[ωB97X-D3(BJ)] gas-phase reaction between TiI4 and SiCl3 yielding TiI3 and SiCl3I by abstraction: Hirshfeld atomic charge of titanium in product 1 = 0.28 e, Si-I distance (new bond, second product) = 2.39 angstrom, Mayer's bond order for the new silicon-iodine bond in the second-listed product = 1.24, Si Hirshfeld charge (product 2) = 0.29 e